a-Si3N4 with an areal density of 4.3 per nm² for NH2 and 4.3 per nm² for NH, acetylacetone (enol) adsorbed, in-plane cell area 1.16 nm² by transition-state theory on r2SCAN+rVV10 (remark: not checked against measurements; one patch of a glass that a learned potential made; the slab has a lower form) => Arrhenius activation energy of molecular desorption (250 °C) 0.60 eV, log10 of the prefactor of molecular desorption in s⁻¹ (250 °C) 17.4, log10 of the rate constant of molecular desorption in s⁻¹ (150 °C) 10.2, log10 of the rate constant of molecular desorption in s⁻¹ (250 °C) 11.6, log10 of the rate constant of molecular desorption in s⁻¹ (350 °C) 12.5, log10 of the rate constant of molecular desorption in s⁻¹ (450 °C) 13.1
amorphous Ta2O5 surface with an OH density of 4.7 nm⁻², tricarbonyl(trimethylenemethane)ruthenium adsorbed on a full inhibitor layer of ethanol (bound by EtOH + OH* → C2H5O* + H2O; 4.7 per nm²), less one molecule per cell,, in-plane cell area 1.27 nm² by transition-state theory on r2SCAN+rVV10 (remark: not checked against measurements; one patch of a glass that a learned potential made; the slab has a lower form; with estimated vibrations) => Arrhenius activation energy of molecular desorption (250 °C) 0.54 eV, log10 of the prefactor of molecular desorption in s⁻¹ (250 °C) 17.6, log10 of the rate constant of molecular desorption in s⁻¹ (150 °C) 11.1, log10 of the rate constant of molecular desorption in s⁻¹ (250 °C) 12.4
clean tungsten (110) surface, MoO2Cl2 adsorbed on a full inhibitor layer of bis(dimethylamino)dimethylsilane (bound by SiMe2(NMe2)2 → SiC4H12N* + C2H6N*; 1.3 per nm²), in-plane cell area 1.48 nm² by transition-state theory on r2SCAN+rVV10 (remark: not checked against measurements; with estimated vibrations) => Arrhenius activation energy of molecular desorption (400 °C) 3.43 eV, log10 of the prefactor of molecular desorption in s⁻¹ (400 °C) 18.0, log10 of the rate constant of molecular desorption in s⁻¹ (250 °C) -15.1, log10 of the rate constant of molecular desorption in s⁻¹ (400 °C) -7.7, log10 of the rate constant of molecular desorption in s⁻¹ (550 °C) -3.0
amorphous SiO2 with 4.1 OH per nm², tetrakis(dimethylamido)hafnium adsorbed on a full inhibitor layer of 2,2,6,6-tetramethyl-3,5-heptanedione (enol) (bound by Hthd + OH* → C11H19O2* + H2O; 1.4 per nm²), less one molecule per cell,, 1.45 nm² cell by transition-state theory on HSE06-D3(BJ)//r2SCAN+rVV10 (remark: not checked against measurements; one patch of a glass that a learned potential made; the slab has a lower form; with estimated vibrations) => Arrhenius activation energy of molecular desorption (250 °C) 1.05 eV, log10 of the rate constant of molecular desorption in s⁻¹ (150 °C) 9.8, log10 of the rate constant of molecular desorption in s⁻¹ (250 °C) 12.2
amorphous Al2O3 surface with an OH density of 7.2 nm⁻², HfCl4 adsorbed on a full inhibitor layer of bis(dimethylamino)dimethylsilane (bound by SiMe2(NMe2)2 + H* → SiC4H12N* + C2H7N; 1.8 per nm²), less one molecule per cell,, in-plane cell area 1.11 nm² by transition-state theory on HSE06-D3(BJ)//r2SCAN+rVV10 (remark: not checked against measurements; one patch of a glass that a learned potential made; the slab has a lower form; with estimated vibrations) => Arrhenius activation energy of molecular desorption (250 °C) 2.77 eV, log10 of the rate constant of molecular desorption in s⁻¹ (150 °C) -16.0, log10 of the rate constant of molecular desorption in s⁻¹ (250 °C) -9.6, log10 of the rate constant of molecular desorption in s⁻¹ (350 °C) -5.4
clean molybdenum (110) surface, chlorotrimethylsilane adsorbed, in-plane cell area 1.12 nm² by transition-state theory on optB88-vdW//r2SCAN+rVV10 (remark: not checked against measurements) => Arrhenius activation energy of molecular desorption (250 °C) 0.67 eV, log10 of the rate constant of molecular desorption in s⁻¹ (150 °C) 7.7, log10 of the rate constant of molecular desorption in s⁻¹ (250 °C) 9.3, log10 of the rate constant of molecular desorption in s⁻¹ (350 °C) 10.3, log10 of the rate constant of molecular desorption in s⁻¹ (450 °C) 11.0
bare Ru(0001), MoCl5 adsorbed on a full inhibitor layer of aniline (bound by aniline → C6H6N* + ½ H2; 1.9 per nm²), less one molecule per cell,, 1.57 nm² cell by transition-state theory on rev-vdW-DF2//r2SCAN+rVV10 (remark: not checked against measurements; with estimated vibrations) => Arrhenius activation energy of molecular desorption (400 °C) 5.37 eV, log10 of the rate constant of molecular desorption in s⁻¹ (250 °C) -33.1, log10 of the rate constant of molecular desorption in s⁻¹ (400 °C) -21.6, log10 of the rate constant of molecular desorption in s⁻¹ (550 °C) -14.3
Si0.5Ge0.5(100)-(2×1), with one Cl on each dimer atom, GeH4 adsorbed, 1.22 nm² cell by transition-state theory on HSE06-D3(BJ)//r2SCAN+rVV10 (remark: not checked against measurements; one random arrangement of the alloy) => Arrhenius activation energy of molecular desorption (250 °C) 0.07 eV, log10 of the rate constant of molecular desorption in s⁻¹ (150 °C) 12.4, log10 of the rate constant of molecular desorption in s⁻¹ (250 °C) 12.6, log10 of the rate constant of molecular desorption in s⁻¹ (350 °C) 12.7, log10 of the rate constant of molecular desorption in s⁻¹ (450 °C) 12.7
clean TiN(100), Mo(C6H6)2 adsorbed on a full inhibitor layer of butanethiol (bound by BuSH → C4H9S* + ½ H2; 5.6 per nm²), less one molecule per cell,, in-plane cell area 1.78 nm² by transition-state theory on rev-vdW-DF2//r2SCAN+rVV10 (remark: not checked against measurements; a structure isn't fully relaxed; the reference layer relaxed to a lower form; with estimated vibrations) => Arrhenius activation energy of molecular desorption (250 °C) 0.41 eV, log10 of the rate constant of molecular desorption in s⁻¹ (150 °C) 11.5, log10 of the rate constant of molecular desorption in s⁻¹ (250 °C) 12.5, log10 of the rate constant of molecular desorption in s⁻¹ (350 °C) 13.1
amorphous HfO2 surface with an OH density of 6.7 nm⁻², tetrakis(dimethylamido)hafnium adsorbed on a full inhibitor layer of ethanol (bound by EtOH + OH* → C2H5O* + H2O; 5.9 per nm²), in-plane cell area 1.19 nm² by transition-state theory on optB88-vdW//r2SCAN+rVV10 (remark: not checked against measurements; one patch of a glass that a learned potential made; with estimated vibrations) => Arrhenius activation energy of molecular desorption (250 °C) 0.98 eV, log10 of the rate constant of molecular desorption in s⁻¹ (150 °C) 7.4, log10 of the rate constant of molecular desorption in s⁻¹ (250 °C) 9.7, log10 of the rate constant of molecular desorption in s⁻¹ (350 °C) 11.2
clean copper (111) surface, methoxo(methyl)bis(methylcyclopentadienyl)hafnium adsorbed on a full inhibitor layer of acetic acid (bound by AcOH → C2H3O2* + ½ H2; 6.7 per nm²), less one molecule per cell,, in-plane cell area 1.48 nm² by transition-state theory on r2SCAN+rVV10 (remark: not checked against measurements; the inhibitors move aside, over an unknown barrier; with estimated vibrations) => Arrhenius activation energy of molecular desorption (250 °C) 0.66 eV, log10 of the prefactor of molecular desorption in s⁻¹ (250 °C) 18.8, log10 of the rate constant of molecular desorption in s⁻¹ (150 °C) 10.9, log10 of the rate constant of molecular desorption in s⁻¹ (250 °C) 12.4
clean platinum (111) surface, MoO2Cl2 adsorbed on a full inhibitor layer of trimethoxy(propyl)silane (bound by Si(nPr)(OMe)3 → SiC6H15O3* + ½ H2; 1.8 per nm²), less one molecule per cell,, in-plane cell area 1.67 nm² by transition-state theory on r2SCAN+rVV10 (remark: not checked against measurements; with estimated vibrations) => Arrhenius activation energy of molecular desorption (400 °C) 1.95 eV, log10 of the prefactor of molecular desorption in s⁻¹ (400 °C) 17.4, log10 of the rate constant of molecular desorption in s⁻¹ (250 °C) -1.4, log10 of the rate constant of molecular desorption in s⁻¹ (400 °C) 2.8, log10 of the rate constant of molecular desorption in s⁻¹ (550 °C) 5.4
hydroxylated monoclinic ZrO2(-111), with 4.5 bridging OH per nm², bis(ethylcyclopentadienyl)ruthenium adsorbed on a full inhibitor layer of trimethoxy(propyl)silane (bound by Si(nPr)(OMe)3 + H* → SiC5H13O2* + CH4O; 2.3 per nm²), 1.33 nm² cell by transition-state theory on HSE06-D3(BJ)//r2SCAN+rVV10 (remark: not checked against measurements; with estimated vibrations) => Arrhenius activation energy of molecular desorption (250 °C) 0.67 eV, log10 of the rate constant of molecular desorption in s⁻¹ (150 °C) 10.3, log10 of the rate constant of molecular desorption in s⁻¹ (250 °C) 11.8, log10 of the rate constant of molecular desorption in s⁻¹ (350 °C) 12.8